1. Zr4CoIr [I422, No. 97]: r2SCAN Zr 4d PDOS at E_F (states/eV/Zr atom) 0.97, Co 3d PDOS at E_F (states/eV/Co atom) 0.59, Ir 5d PDOS at E_F (states/eV/Ir atom) 0.35
2. MoMnCo [Imma, No. 74]: r2SCAN Mo 4d PDOS at E_F (states/eV/Mo atom) 0.68, Mn 3d PDOS at E_F (states/eV/Mn atom) 0.29, Co 3d PDOS at E_F (states/eV/Co atom) 0.63
3. SrNiPuS3 [Cmcm, No. 63]: r2SCAN Sr 4d PDOS at E_F (states/eV/Sr atom) 0.046, Ni 3d PDOS at E_F (states/eV/Ni atom) 0.80, Pu 6d PDOS at E_F (states/eV/Pu atom) 0.074, Pu 5f PDOS at E_F (states/eV/Pu atom) 1.84, S 3p PDOS at E_F (states/eV/S atom) 0.075
4. Y2RhAuC [P4/mmm, No. 123]: r2SCAN Y 4d PDOS at E_F (states/eV/Y atom) 0.32, Rh 4d PDOS at E_F (states/eV/Rh atom) 0.23, Au 5d PDOS at E_F (states/eV/Au atom) 0.037, C 2p PDOS at E_F (states/eV/C atom) 0.093
5. Nb2Mn3Ni [R-3m, No. 166]: r2SCAN Nb 4d PDOS at E_F (states/eV/Nb atom) 1.30, Mn 3d PDOS at E_F (states/eV/Mn atom) 0.70, Ni 3d PDOS at E_F (states/eV/Ni atom) 0.78
6. Ca3Ag2Ga7 [R-3m, No. 166]: r2SCAN Ca 3d PDOS at E_F (states/eV/Ca atom) 0.35, Ag 4d PDOS at E_F (states/eV/Ag atom) 0.045, Ga 4s PDOS at E_F (states/eV/Ga atom) 0.063, Ga 4p PDOS at E_F (states/eV/Ga atom) 0.32
7. Ag6TcF12 [R-3]: r2SCAN Ag 4d PDOS at E_F (states/eV/Ag atom) 0.80, Tc 4d PDOS at E_F (states/eV/Tc atom) 0.29, F 2p PDOS at E_F (states/eV/F atom) 0.18
8. Ni6AgAl [P4/mmm]: r2SCAN Ni 3d PDOS at E_F (states/eV/Ni atom) 0.76, Ag 4d PDOS at E_F (states/eV/Ag atom) 0.17, Al 3p PDOS at E_F (states/eV/Al atom) 0.16
9. TaAl3 [I4/mmm, No. 139]: r2SCAN Ta 5d PDOS at E_F (states/eV/Ta atom) 0.75, Al 3p PDOS at E_F (states/eV/Al atom) 0.13
10. La2Rh3CuGa4 [P-4m2, No. 115]: r2SCAN La 5d PDOS at E_F (states/eV/La atom) 0.79, La 4f PDOS at E_F (states/eV/La atom) 0.10, Rh 4d PDOS at E_F (states/eV/Rh atom) 0.61, Cu 3d PDOS at E_F (states/eV/Cu atom) 0.15, Ga 4s PDOS at E_F (states/eV/Ga atom) 0.059, Ga 4p PDOS at E_F (states/eV/Ga atom) 0.56
11. La2PtZn [P21/m]: r2SCAN La 5d PDOS at E_F (states/eV/La atom) 0.89, La 4f PDOS at E_F (states/eV/La atom) 0.098, Pt 5d PDOS at E_F (states/eV/Pt atom) 0.11, Zn 3d PDOS at E_F (states/eV/Zn atom) 0.008
12. Ca2Au3P [Pmm2, No. 25]: r2SCAN Ca 3d PDOS at E_F (states/eV/Ca atom) 0.27, Au 5d PDOS at E_F (states/eV/Au atom) 0.069, P 3p PDOS at E_F (states/eV/P atom) 0.47